ordered In0.125Ga0.25Al0.625N [#156] by SCAN0 → calculated largest energy gap near the Fermi level 3.622 eV, calculated highest occupied to lowest unoccupied eigenvalue gap 3.622 eV
antiperovskite Co4N, cadmium substituting for cobalt (14-fold site), 6.25% Cd substitution by PBEsol+DMFT → maximum long-time d-shell magnetic moment in the paramagnetic phase 1.709 μ_B, largest instantaneous d-shell magnetic moment 1.894 μ_B
ZrRhGa [#189] by r2SCAN+SOC → calculated bandgap 0.00 eV
VCr [#65], (010) surface, 8.3 Å thick by LDA (VWN) → density of states N(E) averaged over approximately EF ± 0.2 eV 0.996 states/eV per atom
Zr2Ru3PdSi3 [#38] by DFT-r2SCAN → a-axis lattice constant 3.762 Å, b 10.89 Å, length of lattice vector c 6.668 Å
Cd7STe6 [#160], neutral tellurium antisite on the cadmium site (site 5 of 7), 42-atom supercell, elemental reference states by DFT-HSE06 → defect formation enthalpy ΔHf 2.59 eV
ordered ScPtGa1.5Al0.5 [#8], neutral scandium vacancy defect (next to 3 Al, 7 Ga and 3 Pt), 32-site supercell by DFT-HSE06 → density of states N(E) averaged over approximately EF ± 0.4 eV 0.371 states/eV per atom
CdBe2Se2S [#9] by PET-OMAD-S (machine-learned potential) → average volume per atom 18.9 Å3/atom
Ga5AlP2As4 [Pmm2], Ge substituting for Ga (site 4 of 5), 1 in 10 by DFT-r2SCAN → calculated largest energy gap near the Fermi level 0.879 eV, calculated highest occupied to lowest unoccupied eigenvalue gap 0.000 eV
CuBiSeTe [#166], 2D sheet, 1 monolayer by DFT (LDA) → calculated direct gap Eg,dir 0.332 eV
Ni3Zn4 [P63/m], neutral C interstitial, 28-atom cell, Ni-rich by SevenNet-l3i5 (machine-learned potential) → defect formation enthalpy ΔHf 1.90 eV
V3Si2 [P4/mbm] by DFT-PBEsol → E_form -0.54 eV atom⁻¹